Within DFT (r2SCAN), Mo3Ba2As3 [#187] is found to have an interband ε2 (3 eV) of 17 and an interband ε2 (5 eV) of 12.
CaMgAu [P4/nmm] was studied in DFT (r2SCAN), where its electrons per atom (filled shells, Au 5d) equals 9.8 and its band centre from the Fermi level (filled shells, Au 5d) equals -4.96 eV.
Sc4InGeN2 [P-6m2] was studied in DFT (r2SCAN), where its mean Bader basin volume (Sc) equals 10.7 Å³, its mean Bader basin volume (In) equals 31.1 Å³, its mean Bader basin volume (Ge) equals 26.4 Å³ and its mean Bader basin volume (N) equals 14.9 Å³.
IrCu2O6 [#58] was studied in DFT (r2SCAN), where its nearest neighbours (Cu–O) equals 1.85 Å and its nearest neighbours (Ir–O) equals 1.88 Å.
Within DFT (r2SCAN), Cs3Bi(AsO4)2 [P-3m1] is found to have an energy above hull of 0.0 meV/atom, a cohesive energy of 4.04 eV/atom, a density of 5.34 g/cm³ and a formation energy with spin-orbit coupling of -1.651 eV/atom.
Within r2SCAN+rVV10, La6GeAs5 [#12] is found to have a states at the Fermi level of 0.60 per eV per atom.
InCdF3 [#12] was studied in r2SCAN+rVV10, where its electron mass (at 19° from c) equals 0.42 m_e, its electron mass (along b) equals 0.56 m_e and its electron mass (at 19° from the normal to the bc plane) equals 0.91 m_e.
Ir2NiY4 [#166] was studied in DFT (r2SCAN), where its states at Fermi level with spin-orbit coupling equals 0.51 per eV per atom and its cohesive energy with spin-orbit coupling equals 5.51 eV/atom.